Si(111), with one Cl on each top Si atom, recoil ejection of SiCl from the surface, kick 50° from the outward normal at a random open azimuth to the group SiCl as a whole, which has 3 Si-Si bonds to the surface and whose Si lies 2.06 Å below the highest atom, 1.15 nm² cell at 0 K, one trajectory after a recoil of 8.811 eV; r2SCAN molecular dynamics; maximum magnitude of the restoring force acting on the outgoing SiCl 2.62 eV/Å; SiCl height relative to its initial position at maximum force 0.760 angstrom; angle of departure from the surface normal as the recoiling SiCl comes clear 42 degrees; lateral kinetic energy of SiCl as it clears the surface 0.47 eV; internal kinetic energy E$_{kin}$,int of SiCl on clearing the surface 0.24 eV; E$_{kin}$ of the slab at the instant the ejected SiCl clears the surface 0.56 eV